Simulation summary

InP (F-43m) at 6.25% Ga occupancy of the In site (1.2×10²¹ Ga atoms per cm³), r2SCAN+rVV10-optimized lattice of the undoped material, ordered uncharged dopants | r2SCAN (remark: not checked against measurements) | average linear lattice strain if the cell were allowed to relax -0.479 % | linear lattice strain per unit dopant concentration -3.91 Å^3 | calculated lattice-strain component of ΔE$_g$ upon doping 0.084 eV
AlSb (F-43m) at 6.25% C occupancy of the Al site (1.1×10²¹ C atoms per cm³), r2SCAN+rVV10-optimized lattice of the undoped material, ordered uncharged dopants | r2SCAN (remark: not checked against measurements) | average linear lattice strain if the cell were allowed to relax -0.923 % | linear lattice strain per unit dopant concentration -8.62 Å^3 | calculated lattice-strain component of ΔE$_g$ upon doping -0.038 eV
AlP (F-43m) with C on 3.12% of the P sites (7.6×10²⁰ cm⁻³), periodic array of neutral dopants, at the undoped r2SCAN lattice | r2SCAN (remark: not checked against measurements) | average linear lattice strain if the cell were allowed to relax -0.533 % | linear lattice strain per unit dopant concentration -7.01 Å^3 | calculated lattice-strain component of ΔE$_g$ upon doping -0.029 eV
2H-phase MoS$_2$ (P63/mmc) with 1% Cl-for-S substitution (dopant concentration 3.7×10²⁰ cm⁻³), bulk layered crystal, periodic array of neutral dopants, at the undoped r2SCAN+rVV10 lattice, site symmetry m | r²SCAN+rVV10 (remark: not checked against measurements; another form is close in energy, and other methods may prefer it) | average linear lattice strain if the cell were allowed to relax 0.038 % | lattice strain Δc/c₀ at zero stress 0.042 % | strain normal to the c axis if the cell were allowed to relax 0.035 % | linear lattice strain per unit dopant concentration 1.02 Å^3 | calculated lattice-strain component of ΔE$_g$ upon doping 0.002 eV
Ge-substituted InN (P63mc, In-site dopant fraction 1.39%, dopant density 4.5×10²⁰ cm⁻³), neutral dopants arranged periodically, cell fixed to the undoped r2SCAN cell | r2SCAN (remark: not checked against measurements) | average linear lattice strain if the cell were allowed to relax -0.112 % | lattice strain Δc/c₀ at zero stress -0.067 % | strain normal to the c axis if the cell were allowed to relax -0.135 % | linear lattice strain per unit dopant concentration -2.52 Å^3
GaSb (F-43m) with In on 3.12% of the Ga sites (5.5×10²⁰ cm⁻³), periodic array of neutral dopants, at the undoped r2SCAN+rVV10 lattice | r2SCAN | average linear lattice strain if the cell were allowed to relax 0.215 % | linear lattice strain per unit dopant concentration 3.91 Å^3
HfS2 (P-3m1) with P on 1.04% of the S sites (3.1×10²⁰ cm⁻³), bulk layered phase, periodic dopants (q = 0), cell fixed to the undoped r2SCAN+rVV10 lattice | r²SCAN+rVV10 (remark: not checked against measurements) | average linear lattice strain if the cell were allowed to relax -0.036 % | lattice strain Δc/c₀ at zero stress -0.234 % | strain normal to the c axis if the cell were allowed to relax 0.063 % | linear lattice strain per unit dopant concentration -1.16 Å^3 | calculated lattice-strain component of ΔE$_g$ upon doping -0.006 eV
Mg-substituted AlP (F-43m, 1.56% Mg occupancy on the Al site, 3.8×10²⁰ cm⁻³), neutral dopants arranged periodically, cell fixed to the undoped r2SCAN cell | r2SCAN (remark: not checked against measurements) | average linear lattice strain if the cell were allowed to relax 0.090 % | linear lattice strain per unit dopant concentration 2.38 Å^3 | calculated lattice-strain component of ΔE$_g$ upon doping 0.005 eV